Computed values

compound	space group	case	method	remark	result
Sr7Cu6Ti6O17S6	Immm	element: Cu, temperature: 600, vacancies: 0	PET-MAD corrected by r²SCAN+U, by classical dynamics	-	base-10 logarithm of the copper tracer diffusion coefficient (or its upper limit) in the pristine crystal at 600 K from molecular dynamics using a DFT-corrected interatomic potential -5.93 cm²/s; Cu diffusion activation energy Ea (pristine crystal, MD with a DFT-corrected MLIP) 0.30 eV
W4Cu2O13	#9	element: Cu, temperature: 600, vacancies: 0	PET-MAD corrected by r²SCAN, by classical dynamics	from simulated cells that differ widely	base-10 logarithm of the copper tracer diffusion coefficient (or its upper limit) in the pristine crystal at 600 K from molecular dynamics using a DFT-corrected interatomic potential -6.25 cm²/s; log₁₀ σ_Cu (ionic, 600 K, perfect crystal, MD with DFT-corrected potential, value or upper limit) -1.64 S/cm